Calculated properties

When Al3VO6 (space group P-1) is calculated with r²SCAN+U, the largest atomic magnetic moment is 1.48 μ_B, the net magnetization is 0.00 T and the min(E_non-FM) − E_FM is -19 meV per magnetic atom.
When BeMn15Ca8P16 (space group No. 1) is calculated with r²SCAN, the largest atomic magnetic moment is 3.90 μ_B, the net magnetization is 0.08 T and the min(E_non-FM) − E_FM is -400 meV per magnetic atom.
We ran r²SCAN+U on MnTi2O6 (space group Fddd) and found that its largest atomic magnetic moment is 2.58 μ_B, its net magnetization is 0.00 T and its min(E_non-FM) − E_FM is -4 meV per magnetic atom.
When GdCu11BO16P3 (space group No. 8) is calculated with r²SCAN (remark: the magnetic order is undecided), the largest atomic magnetic moment is 6.84 μ_B, the net magnetization is 0.21 T and the min(E_non-FM) − E_FM is 0.0 meV per magnetic atom.